{"formula": "tetragonal (P42/nmc) Hf0.5Zr0.5O2 with N on 3.12% of the anion sites and compensating vacancies on 1.56% of the O sites", "case": "clamped to the polar phase's (111) plane at +2% biaxial strain, in its own lowest orientation, one quasi-random Hf16Zr16O61N2 cell", "xc": "LDA", "remark": "the same calculation in r2SCAN+rVV10 missed its lab check; the tetragonal cell is distorted, and is tetragonal only on average; linear only in small fields", "mean strain-clamped static permittivity, electronic plus ionic": 37.4, "static ε^S33 in the film frame, fourfold axis at ~55° to the film normal": 35.9, "lowest principal static κ at fixed strain": 21.4, "median principal value of the static relative permittivity tensor, constant strain": 39.4, "highest principal static relative permittivity at constant strain": 51.5}
{"formula": "Ca-doped monoclinic ZrO2 (P21/c) with Ca on 6.25% of cation sites and charge-compensating vacancies on 3.12% of O sites", "case": "+2% biaxial strain relative to the polar phase's (001) plane, lowest-energy orientation for this phase, one Zr30Ca2O62 SQS cell", "xc": "r2SCAN", "remark": "not checked against measurements", "mean strain-clamped static permittivity, electronic plus ionic": 19.7, "strain-clamped static permittivity along the film normal, with both the long axis and the twofold axis in the plane of the film": 21.7, "mean high-frequency relative permittivity": 4.71, "lowest principal static κ at fixed strain": 16.8, "median principal value of the static relative permittivity tensor, constant strain": 20.5, "highest principal static relative permittivity at constant strain": 21.7}